DFT results

When a neutral Se monovacancy (site 1 of 2) in Cu₂Ga₂SSe₃ (C2, no. 5) (32-atom supercell, referenced to the pure elements) is calculated with rSCAN (remark: doubtful: it includes the strain energy of another functional's geometry), the E_f is 2.85 eV.
We ran DFT (PBE) on La6PbSn (P4/mmm) and found that its second-order elastic constant C33 is 61.49 GPa and its second-order elastic constant C44 is 27.80 GPa.
When a neutral Ti-on-Hf antisite in HfTi3N4 (Pm-3m) (32-atom cell) is calculated with LAK, the average DOS within approximately ±0.4 eV of the Fermi level is 0.405 states/eV per atom.
When ordered Sc₀.₅In₀.₅N (R3̄m, no. 166) is calculated with MACE-MPA-0 (machine-learned potential), the G_Hill is 93.86 GPa, the E_Hill is 235.1 GPa, the second-order elastic constant C11 is 338.1 GPa, the second-order elastic constant C12 is 111.2 GPa, the second-order elastic constant C13 is 72.13 GPa and the second-order elastic constant C33 is 257.2 GPa.
When a neutral Ge monovacancy (site 2 of 2) in YGe₂NbO₈ (I4̄, no. 82) (24-atom supercell) is calculated with vdW-DF-cx, the net μ_spin per cell is 4 μB and the maximum local spin moment is 0.636 μB.
When a (010)-oriented surface of MoGeSi (Fdd2, no. 43) (film thickness 11.0 Å) is calculated with DFT-LDA, the electron work function is 4.60 eV.
We ran optB88-vdW on a (10-10) film of Al5GaN6 (about 9 Å thick ({11-20} on the underlying hexagonal axes), with Sc for the outermost Al) and found that its electron affinity χ is 1.96 eV.
When Al₂BN₃ (Amm2, no. 38) is calculated with vdW-DF-C09 (remark: doubtful: it includes the strain energy of another functional's geometry), the energy relative to the composition-weighted average of BN and AlN in their P6̄m2 forms is 120.8 meV atom⁻¹.
When FeCo₅ (P6̄m2, no. 187) is calculated with DFT (PBEsol) (remark: doubtful), the average DOS within approximately ±0.4 eV of the Fermi level is 1.042 states/eV per atom and the spin polarisation in the vicinity of the Fermi level is -45.82 %.
We ran r2SCAN meta-GGA on a (101)-oriented surface of Th₂Ag (I4/mcm, no. 140) (film thickness 4.5 Å) and found that its computed bandgap is 0.00 eV. When bulk Th2Ag (I4/mcm) is measured, the band gap is 0 eV (a metal, no gap).
We ran DFT-LDA on a (112̄0)-oriented surface of K₂PtC₂ (P3̄m1, no. 164) (film thickness 7.6 Å) and found that its electron affinity χ is 2.24 eV.
When a sheet of ZrSnSe4 (P2/m) (1 layer) is calculated with optB88-vdW, the energy of cleavage is 0.36 J/m².
When a substitutional Sb impurity at the W site (next to 4 S, 2 Te and 2 W) in W₄S₃Se₂Te₃ (Pm, no. 6) (25% Sb-doped) is calculated with r2SCAN meta-GGA, the computed energy of the lowest unoccupied state relative to the highest occupied state is 0.000 eV.
When Li₂TaNbO₆ (Amm2, no. 38) is calculated with DFT (PBE), the orientationally averaged effective hole mass (harmonic average) is 3.323 mₑ, the G_Hill is 21.09 GPa, the E_Hill is 57.43 GPa, the VRH Poisson's ratio is 0.361 and the aggregate compressional wave velocity V_P is 4.680 km s⁻¹.
When a substitutional As impurity at the N site in TiN (1/16 substitution) is calculated with DFT-LDA, the average DOS within approximately ±0.4 eV of the Fermi level is 0.416 states/eV per atom.
When the (010) surface of SnSi3 (Fmm2) (14.5 Å film, hydrogen-capped) is calculated with r2SCAN meta-GGA, the electron affinity χ is 3.79 eV.
We ran DFT (PBEsol) on a (100)-oriented surface of tetragonal ZrO₂ (film thickness 3.6 Å) and found that its electron affinity χ is 2.77 eV. As measured, ZrO2 (phase not stated) has an electron affinity of 2.4 eV.
When a (110)-oriented surface of ordered Hf₀.₅Zr₀.₅O₂ (I4₁/a, no. 88) (film thickness 3.6 Å) is calculated with HSE03, the computed bandgap is 4.97 eV.
We ran r2SCAN+D3(BJ) on a sheet of WMoS2Se2 (Cm) (2 layers) and found that its nearest-neighbor distance averaged over all atoms is 2.442 Å, its thickness d from the bottommost to the topmost atom is 9.793 Å and its average layer-to-layer distance is 6.406 Å.
We ran WC on RuTeSe (P213) and found that its V/N is 20.2 Å³/atom.
We ran DFT (PBE) on PbMgSe2 (R-3m) (remark: doubtful) and found that its static dielectric constant κ is 50.5.
We ran DFT (PBEsol) on the (11-20) surface of NiSe (R3m) (4.9 Å film) and found that its nearest-neighbor distance averaged over all atoms is 2.325 Å, its slab thickness between the outermost nuclei is 3.488 Å and its shortest interatomic contact is 2.318 Å.
When Li₆ZnCl₈ (Fm3̄m, no. 225) is calculated with DFT (PBE), the lattice constant a is 10.33 Å.
We ran DFT (PBEsol) on the (11-20) surface of YAlN2 (P3m1) (6.9 Å film) and found that its electron affinity χ is 2.09 eV.
We ran CHGNet 0.3.0+D3(BJ) (machine-learned potential) on a 2D form of WSSe (R3m, no. 160) (1-layer) and found that its energy of cleavage is 0.53 J/m².
We ran HSE06 hybrid DFT on the (010) surface of Ge2Sb2Te5 (Cm) (6.1 Å film) and found that its ionization potential is 4.81 eV.
We ran WC on a substitutional Ga impurity at the Cd site (site 2 of 2) in Cd₂HgTe₃ (P3m1, no. 156) (12.5% Ga-doped) and found that its computed energy of the lowest unoccupied state relative to the highest occupied state is 0.000 eV.
We ran MACE-MPA-0 (machine-learned potential) on Pt2Co5Ni (Immm) and found that its speed of sound (shear waves, polycrystal) is 3.009 km s⁻¹ and its Debye temperature from elastic constants is 431.5 K.
When a (112̄0)-oriented surface of CaZn₂Sb₂ (P3̄m1, no. 164) (film thickness 4.5 Å) is calculated with DFT (PBE), the surface energy γ is 0.39 J/m².
We ran PET-OMAD-S+D3(BJ) (machine-learned potential) on a sheet of BiSbTe3 (P21/m) (2 layers) and found that its energy of cleavage is 0.76 J/m².
When BaSrCuO₃ (Imm2, no. 44) is calculated with DFT (PBEsol), the V/N is 15.7 Å³/atom.
When InWO₃ (Pm3̄m, no. 221) is calculated with DFT (PBEsol), the B_0 is 219 GPa.